* Cd<sub>3</sub>SSe<sub>2</sub> (Cm, monoclinic), neutral missing sulfur atom (v<sub>S</sub>) (site 2 of 2), 24-atom cell, from the pure elements: PET-OMat-S (machine-learned potential) formation energy 2.63 eV
* Ge5SiN8 (I-4), neutral Cu interstitial, 28-atom cell, from the pure elements: PBE (remark: doubtful: it includes the strain energy of another functional's geometry) formation energy 6.46 eV
* yttrium indium oxide (R32, rhombohedral), neutral missing indium atom (v<sub>In</sub>), 30-atom cell, from the pure elements: TPSS (remark: doubtful: it includes the strain energy of another functional's geometry) formation energy 8.57 eV
* Hg2SSe (P-4m2), neutral Se-on-S antisite, 32-atom cell, from the pure elements: LDA (remark: doubtful: it includes the strain energy of another functional's geometry) formation energy 0.12 eV
* TiMoSe<sub>2</sub>Te<sub>2</sub> (P-6m2, hexagonal), neutral missing tellurium atom (v<sub>Te</sub>), 24-atom cell, from the pure elements: PET-MAD-S 1.6 (machine-learned potential) (remark: doubtful: it includes the strain energy of another functional's geometry) formation energy 1.53 eV
* B1 cesium fluoride, neutral hydrogen interstitial (H<sub>i</sub>), 32-atom cell, F-rich: PBEsol (remark: doubtful: the cell's symmetry or starting geometry may have kept it from a lower structure) formation energy 3.04 eV
* LuScSi2O7 (C2), neutral O vacancy (site 1 of 4), 33-atom cell, from the pure elements: PBEsol formation energy 6.05 eV
* NbMo<sub>3</sub>S<sub>4</sub>Se<sub>4</sub> (Pm, monoclinic), neutral niobium-on-molybdenum antisite (Nb<sub>Mo</sub>) (next to 3 S and 3 Se), 24-atom cell, from the pure elements: rev-vdW-DF2 formation energy -0.46 eV
* tungsten sulfoselenide (C2/m, monoclinic), neutral missing tungsten atom (v<sub>W</sub>) (site 1 of 2), 24-atom cell, from the pure elements: LDA (remark: doubtful: it includes the strain energy of another functional's geometry) formation energy 5.15 eV
* Cs<sub>2</sub>MnTe<sub>2</sub> (C2/c, monoclinic), neutral hydrogen interstitial (H<sub>i</sub>), 30-atom cell, from the pure elements: PET-OMat-S (machine-learned potential) formation energy 0.73 eV
* Ti4Nb3Al9 (P4/mmm), neutral Ti-on-Al antisite (next to 8 Al and 4 Ti), 32-atom cell, from the pure elements: LAK (remark: doubtful: it includes the strain energy of another functional's geometry) formation energy -0.82 eV
* NaLiY<sub>2</sub>Se<sub>4</sub> (C2/m, monoclinic), neutral missing lithium atom (v<sub>Li</sub>), 32-atom cell, from the pure elements: PBEsol formation energy 3.08 eV
* SnSSe, neutral Sn vacancy in a sheet, under +2.4% of biaxial strain in its plane, 36-atom cell, from the pure elements: PBEsol formation energy 4.67 eV
* rutile MgF2 (P42/mnm), neutral Mg vacancy, 24-atom cell, F-rich: SevenNet-l3i5 (machine-learned potential) formation energy 1.67 eV
* L12 ScIn<sub>3</sub>, neutral oxygen interstitial (O<sub>i</sub>), 32-atom cell, In-rich: r2SCAN (remark: doubtful: it includes the strain energy of another functional's geometry) formation energy -2.06 eV
* Al4PAs3 (Pmm2), neutral Al vacancy (next to 4 As), under -2.4% of biaxial strain in the (001) plane, 32-atom cell, from the pure elements: PBE (remark: doubtful: it includes the strain energy of another functional's geometry) formation energy 3.46 eV
* MgCdZn<sub>4</sub>O<sub>6</sub> (P2/m, monoclinic), neutral cadmium-on-zinc antisite (Cd<sub>Zn</sub>) (site 2 of 2), 24-atom cell, from the pure elements: PBE (remark: doubtful: it includes the strain energy of another functional's geometry) formation energy 1.47 eV
* SiGe (P2<sub>1</sub>, monoclinic), neutral missing germanium atom (v<sub>Ge</sub>) (site 5 of 8), 32-atom cell, Ge-rich: r2SCAN (remark: doubtful) formation energy 3.19 eV
* corundum-type In2O3 (R-3c), neutral In vacancy, 30-atom cell, O-rich: PBE+D3 (remark: doubtful: it includes the strain energy of another functional's geometry) formation energy 4.83 eV
* Sn<sub>2</sub>GeSi<sub>3</sub>N<sub>8</sub> (Pm, monoclinic), neutral missing silicon atom (v<sub>Si</sub>) (site 2 of 3), 28-atom cell, from the pure elements: r2SCAN formation energy 9.67 eV
* Si<sub>6</sub>Ge<sub>5</sub>Sn (P3m1, trigonal), neutral missing silicon atom (v<sub>Si</sub>) (site 4 of 6), 36-atom cell, from the pure elements: PBE (remark: doubtful) formation energy 2.60 eV
* Bi<sub>2</sub>CoAlO<sub>6</sub> (Pmm2, orthorhombic), neutral missing oxygen atom (v<sub>O</sub>) (next to 2 Al), 30-atom cell, from the pure elements: r2SCAN+rVV10 (remark: not the ground state; doubtful: it includes the strain energy of another functional's geometry) formation energy 2.95 eV
* In<sub>2</sub>Ga<sub>2</sub>SSe<sub>3</sub> (P3m1, trigonal), neutral gallium-on-indium antisite (Ga<sub>In</sub>) (next to 1 Ga and 3 S), 32-atom cell, from the pure elements: PBE+D3(BJ) formation energy -0.18 eV
* trigonal selenium (P3<sub>2</sub>21, trigonal), neutral oxygen interstitial (O<sub>i</sub>), 27-atom cell, from the pure elements: r2SCAN+D3(BJ)-ATM (remark: doubtful: it includes the strain energy of another functional's geometry) formation energy -0.05 eV